First-principles data

Al4 Fe1 Os1 in Pmc21, No. 26 by HISS => net magnetic moment 0.36 μB/atom
Fe4 Mn1 (001) in I4/mmm, No. 139, 7.0 Å thick layer by DFT (LDA) => net magnetic moment 2.13 μB/atom